the bond scission of adsorbed CH3CH2CHC that gives CH3CHCHC* and H* on ruthenium (10-11) was studied in rev-vdW-DF2 (remark: this method missed its lab check), where its activation energy from the adsorbed reactant equals 0.22 eV.

Within optB88-vdW//rev-vdW-DF2, the reaction CHCHCHCHCHCH* → CHCHCHCHCHC* + H* on Rh(111) (remark: the same calculation in rev-vdW-DF2 missed its lab check) is found to have an activation energy from the adsorbed reactant of 0.51 eV.

Within rev-vdW-DF2, the reaction MoH2(Cp)* → MoH(Cp)* + H* on Mo(111) (remark: this method missed its lab check) is found to have an activation energy from the adsorbed reactant of 0.13 eV.

Within RPBE//rev-vdW-DF2, the reaction BHCl2* → BCl2* + H* on Ir(111) (remark: the saddle is mainly another motion than the bond's breaking) is found to have an activation energy from the adsorbed reactant of 0.19 eV and a TS energy vs. gas-phase reactant of 0.03 eV.